Computed values

BaSi2B2O8 (space group Pnma) by DFT-r2SCAN → electron mass (along a) 0.49 m_e, electron mass (along c) 0.56 m_e, electron mass (along b) 0.58 m_e
Mg10FeO11 (space group P-1) by r2SCAN+U → magnetisation 0.23 T